| Compound | Space group | System | Functional | Result |
|---|---|---|---|---|
| titanium molybdenum sulfide TiMo$_{2}$S$_{6}$ | Cm, #8 | vanadium dopant on a Mo site (site 2 of 2), substituted fraction x = 1/6 | rVV10 | density of electronic states g(E) within roughly 0.4 eV on either side of the Fermi level 0.456 states/eV per atom; spin polarisation in the vicinity of the Fermi level 2.00 %; net magnetic moment of the simulation cell (spin only) 1.144 μ_B; maximum local spin moment 0.544 μ_B |
| Ag2 As1 S3 | Cm, #8 | point defect Se$_{\mathrm{S}}$ (next to 2 Ag and 2 As), substituted fraction x = 1/15 | vdW-DF-cx | density of electronic states g(E) within roughly 0.4 eV on either side of the Fermi level 0.360 states/eV per atom |
| Ti2Ru2NiAl | P3m1 | - | SCAN+rVV10 | density of electronic states g(E) within roughly 0.4 eV on either side of the Fermi level 0.720 states/eV per atom |
| W3SeS | Cmcm | - | rVV10 | density of electronic states g(E) within roughly 0.4 eV on either side of the Fermi level 0.781 states/eV per atom |
| NbNi2Te2Se | P-1 | neutral Ni-on-Se antisite, 36-atom cell | r2SCAN | density of electronic states g(E) within roughly 0.4 eV on either side of the Fermi level 0.625 states/eV per atom |
| B8 AlP | - | point defect Mn$_{\mathrm{Al}}$, substituted fraction x = 1/18 | PBEsol+SOC | density of electronic states g(E) within roughly 0.4 eV on either side of the Fermi level 0.202 states/eV per atom; net magnetic moment of the simulation cell (spin only) 3.123 μ_B; maximum local spin moment 3.006 μ_B; largest orbital moment magnitude on any atom 0.011 μ_B |
| Sc5IrZn4 | P4/mmm | - | optPBE-vdW | density of electronic states g(E) within roughly 0.4 eV on either side of the Fermi level 0.761 states/eV per atom |
| UFe2B6 | Immm | Ni substituting for Fe, 25% Ni | HSE06 | density of electronic states g(E) within roughly 0.4 eV on either side of the Fermi level 0.203 states/eV per atom; spin polarisation in the vicinity of the Fermi level -18.63 %; net magnetic moment of the simulation cell (spin only) 9.384 μ_B; maximum local spin moment 2.137 μ_B |
| hafnium zirconium iron selenide Hf$_{3}$Zr$_{3}$FeSe$_{2}$ | P31m, #157 | - | r2SCAN | density of electronic states g(E) within roughly 0.4 eV on either side of the Fermi level 0.628 states/eV per atom |
| titanium aluminum nitride Ti$_{2}$AlN | P6$_{3}$/mmc, #194 | - | WC | density of electronic states g(E) within roughly 0.4 eV on either side of the Fermi level 0.447 states/eV per atom |
| intermetallic Ca$_{3}$Cu$_{3}$Zn$_{8}$ | C2/m, #12 | point defect Ga$_{\mathrm{Zn}}$ (5-fold site), substituted fraction x = 1/16 | PBEsol | density of electronic states g(E) within roughly 0.4 eV on either side of the Fermi level 0.420 states/eV per atom |
| palladium silver bromide PdAgBr$_{6}$ | C2/m, #12 | - | LDA | density of electronic states g(E) within roughly 0.4 eV on either side of the Fermi level 0.545 states/eV per atom |